{"compound": "clean GaAs(001)-β2(2×4)", "system": "reaction 2 As (top layer) → As2(g) + a dimer vacancy (desorption of a group V dimer) at the two atoms of one dimer (bare As and bare As), the dimer is a top one, 2.55 nm² cell", "method": "RPBE//r²SCAN+rVV10", "remark": "not checked against measurements; for the first to leave a perfect terrace; no saddle was found", "forward activation energy [eV]": 2.42}
{"compound": "interstitial O₂ in a-In₂O₃", "system": "at a site beside a void where it rests at charge 0 as a triplet O2 molecule, with O bonded to In at 2.62 Å, In at 2.64 Å, and O bonded to no metal", "method": "HSE", "remark": "a learned potential made the glass; not checked against measurements, and a related check on crystals missed; one site in one model", "correlation energy U [eV]": 0.46}